Within r²SCAN+U+rVV10, thallium iron chloride (Tl₄FeCl₆) (Cc) is found to have a sizes of spin moments (with spin-orbit coupling, Fe) of 3.47 μB.
Within r²SCAN+rVV10, RbLiU2Se4 (Cmcm) is found to have a sizes of spin moments (with spin-orbit coupling, U) of 2.50 μB and a net spin moment (with spin-orbit coupling) of 5.77 μB per formula unit.
Within r2SCAN, actinium scandium ruthenium oxide (AcScRuO₆) (P312) is found to have a sizes of spin moments (with spin-orbit coupling, Ru) of 1.12 μB and a net spin moment (with spin-orbit coupling) of 1.99 μB per formula unit.
the Ta-Ni-Ir-Al compound TaNiIrAl (F-43m) was studied in r2SCAN, where its sizes of spin moments (with spin-orbit coupling, Ni) equals 0.51 μB and its net spin moment (with spin-orbit coupling) equals 0.88 μB per formula unit.
Within r²SCAN+U, sodium nickel hafnium oxide (Na₂NiHfO₄) (P2/m) is found to have a sizes of spin moments (with spin-orbit coupling, Ni) of 1.69 μB.
Within r²SCAN+U, cubic perovskite lead manganite is found to have a sizes of spin moments (with spin-orbit coupling, Mn) of 2.87 μB and a net spin moment (with spin-orbit coupling) of 3.03 μB per formula unit.
Within r2SCAN, manganese hafnium selenide (MnHf₃Se₆) (R-3) is found to have a sizes of spin moments (with spin-orbit coupling, Mn) of 4.13 μB.
Within r2SCAN, the Fe-Ir-Ga-Al compound Fe₂Ir₄GaAl (P4/mmm) is found to have a sizes of spin moments (with spin-orbit coupling, Fe) of 3.39 μB, a sizes of spin moments (with spin-orbit coupling, Ir) of 0.56 μB and a net spin moment (with spin-orbit coupling) of 9.00 μB per formula unit.
Within r²SCAN+rVV10, lead protactinium chloride (PbPaCl₆) (P-31c) is found to have a sizes of spin moments (with spin-orbit coupling, Pa) of 0.86 μB and a net spin moment (with spin-orbit coupling) of 0.93 μB per formula unit.
Within r²SCAN+rVV10, potassium palladium neptunium selenide (K₂Pd₂NpSe₄) (C2/m) is found to have a sizes of spin moments (with spin-orbit coupling, Np) of 2.93 μB and a net spin moment (with spin-orbit coupling) of 2.71 μB per formula unit.
Within r2SCAN, iron nickel gold nitride (FeNi₂AuN) (P4/mmm) is found to have a sizes of spin moments (with spin-orbit coupling, Fe) of 2.74 μB.
Within r2SCAN, RbBaNpO4 (I4mm) is found to have a sizes of spin moments (with spin-orbit coupling, Np) of 1.63 μB and a net spin moment (with spin-orbit coupling) of 1.91 μB per formula unit.
Within r²SCAN+U, NiSnF4 (C2/c) is found to have a sizes of spin moments (with spin-orbit coupling, Ni) of 1.74 μB.
Within r2SCAN, NaNpP₂O₇ (C2) is found to have a sizes of spin moments (with spin-orbit coupling, Np) of 3.29 μB and a net spin moment (with spin-orbit coupling) of 3.87 μB per formula unit.
Within r2SCAN, the Ti-Ta-Fe compound Ti₂TaFe₃ (P4/mmm) is found to have a sizes of spin moments (with spin-orbit coupling, Ti) of 0.62 μB and a sizes of spin moments (with spin-orbit coupling, Fe) of 1.33 μB.
thallium silver copper fluoride (Tl₂AgCu₂F₇) (I4/mmm) was studied in r2SCAN, where its sizes of spin moments (with spin-orbit coupling, Cu) equals 0.75 μB.